We ran r2SCAN+U on Cl2 Cr1 H1 O1 (space group Fddd) and found that its maximum local moment m_max is 2.43 Bohr magnetons, its magnetization is 0.00 T and its energy change from FM to the most stable non-FM ordering is -6 meV per magnetic atom.
When antipovite (Cu5O2(PO4)2) is calculated with HSE, the total magnetic moment per atom is 0.00 μ_B/atom.
We ran r²SCAN on IrSiO4 (space group P21) (remark: the magnetic order is undecided) and found that its maximum local moment m_max is 0.08 Bohr magnetons, its magnetization is 0.02 T and its magnitude of the spin polarization at the Fermi level is 3 %.
We ran r2SCAN+U on Ba2 Bi1 Co1 O5 (space group Ima2) and found that its density ρ is 6.83 g cm⁻³ and its signed distance to the hull of all other phases (positive above) is 22 meV atom⁻¹.
When Lu1 N2 V1 (space group R-3m) is calculated with r²SCAN, the bulk modulus B is 216 GPa.
We ran r²SCAN on the (22-43) surface of Fe8Si (space group R-3) and found that its vacuum work function is 3.74 eV.
When Rh2 Se4 Sr1 (space group Pnma) is calculated with r²SCAN, the volume is 21.1 Å^3/atom.
When Be14 Mn3 Zr2 (space group R-3m) is calculated with r²SCAN, the modulus of rigidity is 86 GPa and the Young's modulus (Y) is 207 GPa.